Sr2Ca2Mg2P2BiSb (Cm)
functional: HSE06 hybrid DFT
theoretical minimum direct band gap: 1.423 eV

KBrI2 (P63/mmc)
functional: HSE06 hybrid DFT
theoretical minimum direct band gap: 2.576 eV

GdSiO (C2/m), [11-20] axis strained uniaxially by +2%
functional: GGA-PBEsol
d_max from Si to its first coordination shell: 2.416 angstrom
mean transverse strain ε_trans: -0.537 %

Ti2NiSi2 (P4/mbm)
functional: HSE06 hybrid DFT
ΔEf: -0.8 eV/atom

Ba2Ga2Al2Se5S3 (P1)
functional: r2SCAN meta-GGA
average volume per atom: 28 Å^3/atom

ZnMnSn (P4/nmm), constrained to the MgMnSn lattice
functional: HSE06 hybrid DFT
net spin moment: 1.4 Bohr magnetons per atom

LiCuGa2Se2S2 (C2), +1.2% biaxial strain parallel to (010)
functional: GGA-PBEsol
lowest zone-centre optic mode frequency (negative when imaginary): 70.80 cm^-1

Rh2PdSb (I4/mmm)
functional: r2SCAN meta-GGA
average volume per atom: 15 Å^3/atom